Computed values

| formula | symmetry | system | method | remark | result |
|---|---|---|---|---|---|
| Ca2CdZnSe4 | R3m | - | MS-PBEl | - | atomic volume 31.5 Å³/atom |
| PbCdK2O4 | I-42m, no. 121 | - | SevenNet-0 (machine-learned potential) | without LO-TO splitting | ω_max(Γ) 530 1/cm |
| SnIn2Cu2 | P-3m1, no. 164 | - | r2SCAN | - | density of electronic states g(E) within roughly 0.2 eV on either side of the Fermi level 0.311 states/eV per atom; unscreened plasma energy averaged over polarisation directions 7.543 eV; unscreened plasma energy in the basal plane 7.338 eV; Drude plasma frequency for light polarized along c 7.936 eV; ρ × λ (directional average) 10.29 10⁻¹⁶ Ω m²; basal-plane ρλ 10.93 10⁻¹⁶ Ω m² |
| CsSbCl6 | R-3, no. 148 | biaxial ε∥ = -2.4%, (0001) plane | LDA | - | strain energy per atom 4.870 meV/atom; average in-plane stress (tensile positive) -1.339 GPa |
| AlSCl | P3m1, no. 156 | uniaxial strain ε = +1.5% along [1-100] | r2SCAN+D3(BJ) | - | atomic volume 23.4 Å³/atom |
| PbSiO3 | Pm-3m, no. 221 | biaxial ε∥ = -4.5%, (001) plane | rMS-RPBEl | - | strain energy per atom 38.08 meV/atom; average in-plane stress (tensile positive) -14.06 GPa |
| Pt2TiZrSi2 | P-4m2, no. 115 | biaxial ε∥ = -4.5%, (001) plane | LAK | - | strain energy per atom 54.96 meV/atom; average in-plane stress (tensile positive) -10.82 GPa |
| CdMg3S4 | P-43m, no. 215 | - | PET-MAD-S 1.6 (machine-learned potential) | - | atomic volume 23.3 Å³/atom |
| Ir2Mg3 | P-3m1 | - | r2SCAN | - | density of electronic states g(E) within roughly 0.2 eV on either side of the Fermi level 0.841 states/eV per atom |
| NaCl-type GaTe | - | sheared by +4.5% between the [001] and [110] axes | r2SCAN | - | average distance from each atom to its closest neighbor 2.931 Å; shortest Ga–neighbor distance in the first coordination shell 2.931 Å; maximum first-shell Ga–neighbour separation r_max 2.931 Å |
| PbCa3S4 | P4/mmm, no. 123 | - | LDA | doubtful | average ε∞ 7.809; mean long-wavelength refractive index 2.794 |
| CaAs2S3O | Cm, no. 8 | - | PBEsol | - | atomic volume 22.2 Å³/atom |